Q: What does r²SCAN+rVV10 give for wurtzite GaN with Be on 8.33% of the cation sites and Zr on 8.33% of the cation sites (stress-free, one quasi-random Ga40Be4Zr4N48 cell)?
A: The density is 5.894 g/cm³, the effective polar phonon frequency (perpendicular to c) is 542 cm-1 and the effective polar phonon frequency (along c) is 491 cm-1.

Task: estimate the r²SCAN+rVV10 result for Hf₀.₅Zr₀.₅O₂ with the monoclinic P21/c structure, Mn acceptors on 3.12% of the cation sublattice, O-site vacancies (1.56%) providing charge compensation (fully relaxed, single Zr₁₆Hf₁₅MnO₆₃ SQS).
Answer: density 7.783 g/cm³ and effective polar phonon frequency 347 cm-1

Task: estimate the r²SCAN+rVV10 result for Mg and Ta co-doped wurtzite AlN (16.7% and 8.33% of cation sites, respectively) ((0001) film, -2% epitaxial strain, one Al₃₆Mg₈Ta₄N₄₈ SQS supercell).
Answer: density 4.134 g/cm³, effective polar phonon frequency (perpendicular to c) 659 cm-1 and effective polar phonon frequency (along c) 600 cm-1

Q: What does r²SCAN+rVV10 give for polar orthorhombic (Pca21) Hf0.5Zr0.5O2 with La on 6.25% of the cation sites and compensating vacancies on 1.56% of the O sites ((111) film at -3% biaxial strain, one quasi-random Hf15Zr15La2O63 cell)?
A: The density is 8.326 g/cm³ and the effective polar phonon frequency is 297 cm-1.

Task: estimate the GGA-PBEsol result for randomly placed Al vacancies in AlAu in P2₁/m (6.0 defects per 100 lattice sites, i.e. 12% of the Al sublattice) (remark: the perfect host distorts too; a cell changed shape, which a film might not allow).
Answer: density 11.2 g/cm³ and volume change from the perfect crystal with as many sites (uncertain by 0.5 points or more) -3.3 %

Task: estimate the r²SCAN+rVV10 result for the tetragonal (P42/nmc) phase of ZrO₂ doped with In on 6.25% of cation sites, with 1.56% of the O sites vacant for charge compensation (ε_xx = ε_yy = 0% referred to the polar phase's (111) plane, this phase's own lowest-energy orientation, one SQS realization, Zr₃₀In₂O₆₃).
Answer: density 6.117 g/cm³ and effective polar phonon frequency 208 cm-1

Task: estimate the r²SCAN+rVV10 result for tetragonal HfO₂ (P42/nmc) with Si on 12.5% of cation sites in a layer-by-layer filling of adjacent cation planes normal to the polar phase's b axis (Hf₂₈Si₄O₆₄ supercell, cell shape and volume relaxed to zero stress).
Answer: density 9.944 g/cm³ and effective polar phonon frequency 251 cm-1

Q: What does GGA-PBEsol give for randomly placed Au atoms on Al sites in AuAl2 in Fm-3m (5.8 per 100 lattice sites, or 9% of the Al sites)?
A: The density is 8.54 g/cm³ and the volume change from the perfect crystal with as many sites (uncertain by 0.5 points or more) is 1.0 %.

Task: estimate the r²SCAN+rVV10 result for (Al, Ta)-codoped t-ZrO₂ (P42/nmc) with dopants on 6.25% and 6.25% of cation sites, respectively (ε_xx = ε_yy = -2% referred to the polar phase's (001) plane, this phase's own lowest-energy orientation, one SQS realization, Zr₂₈Al₂Ta₂O₆₄) (remark: the tetragonal cell is distorted, and is tetragonal only on average).
Answer: density 6.375 g/cm³ and effective polar phonon frequency 249 cm-1

Task: estimate the r²SCAN+rVV10 result for monoclinic (P21/c) Hf0.5Zr0.5O2 with Sr on 3.12% of the cation sites and compensating vacancies on 1.56% of the O sites (clamped to the polar phase's (001) plane at -3% biaxial strain, in its own lowest orientation, one quasi-random Zr16Hf15SrO63 cell).
Answer: density 8.112 g/cm³ and effective polar phonon frequency 364 cm-1

Task: estimate the GGA-PBEsol result for randomly placed Ni atoms on Al sites in NiAl in Pm-3m (2.8 per 100 lattice sites, or 6% of the Al sites).
Answer: density 6.25 g/cm³ and volume change from the perfect crystal with as many sites (uncertain by 0.5 points or more) -0.4 %

Task: estimate the GGA-PBEsol result for TaSi₂ in the amorphous state (from a melt-quench simulation) (remark: a learned potential made the glass).
Answer: density 8.57 g/cm³ and volume change from the P6222 crystal with as many atoms (uncertain by 0.5 points or more) 7 %